First-principles data

| Compound | Case | Method | Remark | Result |
|---|---|---|---|---|
| α-PbO2-type TiO2 with 1 N for O and 1 F for O in 8 formula units | lowest arrangement found, stress-free, space group P1 | r²SCAN+rVV10 | not checked against measurements; the α-PbO2-type cell's phonons weren't tested | avg. bond distance for Ti 1.943 Å; effective coordination number (ECN) of titanium 5.5 |
| rutile TiO₂ | (100)-oriented film, in-plane lattice parameters fixed to those of WO₂, space group C2 | r²SCAN+rVV10 | not checked against measurements; one mode may be slightly unstable | avg. bond distance for Ti 1.929 Å; shortest bond distance involving titanium 1.854 Å; effective coordination number (ECN) of titanium 5.7; maximum displacement of titanium atoms from their ideal sites 0.13 Å; maximum displacement of oxygen atoms from their ideal sites 0.12 Å |
| anatase-type TiO₂ containing 1 oxygen vacancy and 2 Ti-site Al for every 12 formula units | single SQS, zero stress, space group P1 | r²SCAN+rVV10 | not checked against measurements | avg. bond distance for Ti 1.923 Å; effective coordination number (ECN) of titanium 5.5; avg. bond distance for Al 1.868 Å; effective coordination number (ECN) of aluminum 5.5 |
| (100) boundary between ferroelectric domains with polarizations 180° apart in tetragonal PbTiO₃ | - | r²SCAN+rVV10 | - | mean Ti bond length inside a domain 1.929 Å; mean Pb bond length inside a domain 2.644 Å; mean bond distance around Ti atoms at the domain wall 1.971 Å; mean bond distance around Pb atoms at the domain wall 2.823 Å; d_mean(Pb) at the domain-wall-motion transition state 2.831 Å; d_mean(Ti) at the domain-wall-motion transition state 1.995 Å |
| Si-substituted anatase TiO₂ (2 Si on Ti sites per 8 formula units) | one SQS supercell relaxed to zero stress, C2/m symmetry | r²SCAN+rVV10 | not checked against measurements | avg. bond distance for Ti 1.936 Å; effective coordination number (ECN) of titanium 5.9; avg. bond distance for Si 1.799 Å; effective coordination number (ECN) of silicon 6 |
| Zr-substituted anatase TiO₂ (1 Zr on Ti sites per 8 formula units) | (001)-oriented film under +2% biaxial strain, space group P2 | r²SCAN+rVV10 | not checked against measurements | avg. bond distance for Ti 1.958 Å; shortest bond distance involving titanium 1.870 Å; effective coordination number (ECN) of titanium 5.9; maximum displacement of titanium atoms from their ideal sites 0.15 Å; avg. bond distance for Zr 2.074 Å; shortest bond distance involving zirconium 2.058 Å |
| anatase TiO2 with 1 Ca for Ti and 2 interstitial H in 8 formula units | lowest arrangement found, stress-free, space group P1 | r²SCAN+rVV10 | not checked against measurements | avg. bond distance for Ti 1.931 Å; effective coordination number (ECN) of titanium 5.5; avg. bond distance for Ca 2.307 Å; effective coordination number (ECN) of calcium 5.8; avg. bond distance for H 0.976 Å; effective coordination number (ECN) of hydrogen 1 |
| anatase-phase TiO₂ with 2 Ti replaced by Ga and 2 O replaced by Cl in a cell of 8 formula units | most stable configuration found, fully relaxed cell, P21 symmetry | r²SCAN+rVV10 | not checked against measurements; the anatase cell is probably only metastable | avg. bond distance for Ti 1.918 Å; shortest bond distance involving titanium 1.729 Å; effective coordination number (ECN) of titanium 5.1; maximum displacement of titanium atoms from their ideal sites 0.45 Å; avg. bond distance for Ga 1.864 Å; shortest bond distance involving gallium 1.827 Å |
| rutile TiO2 | (110) film at +1% biaxial strain, space group Imma | r²SCAN+rVV10 | not checked against measurements; its symmetry isn't settled | avg. bond distance for Ti 1.958 Å; shortest bond distance involving titanium 1.887 Å; effective coordination number (ECN) of titanium 5.9; maximum displacement of titanium atoms from their ideal sites 0.12 Å; maximum displacement of oxygen atoms from their ideal sites 0.01 Å |
| 8-formula-unit anatase TiO₂ cell containing 4 Al_Ti and 2 oxygen vacancies (V_O) | most stable configuration found, fully relaxed cell, P1 symmetry | r²SCAN+rVV10 | not checked against measurements; the anatase cell is probably only metastable; the anatase cell is partly reconstructed | avg. bond distance for Ti 1.885 Å; shortest bond distance involving titanium 1.716 Å; effective coordination number (ECN) of titanium 4.7; maximum displacement of titanium atoms from their ideal sites 0.65 Å; avg. bond distance for Al 1.831 Å; shortest bond distance involving aluminum 1.763 Å |
| α-PbO₂-type TiO₂ with 2 Al and 1 Mo both substituting for Ti per 8 formula units | most stable configuration found, fully relaxed cell, C2 symmetry | r²SCAN+rVV10 | not checked against measurements; the α-PbO2-type cell's phonons weren't tested | avg. bond distance for Ti 1.928 Å; effective coordination number (ECN) of titanium 5.2; avg. bond distance for Mo 1.870 Å; effective coordination number (ECN) of molybdenum 5.1; avg. bond distance for Al 1.903 Å; effective coordination number (ECN) of aluminum 5.9 |
| rutile TiO₂ codoped with 2 Al_Ti and 2 Sb_Ti per 8 f.u. | lowest arrangement found, stress-free, space group Cmmm | r²SCAN+rVV10 | not checked against measurements | avg. bond distance for Ti 1.951 Å; shortest bond distance involving titanium 1.903 Å; effective coordination number (ECN) of titanium 5.9; maximum displacement of titanium atoms from their ideal sites 0.07 Å; avg. bond distance for Al 1.918 Å; shortest bond distance involving aluminum 1.902 Å |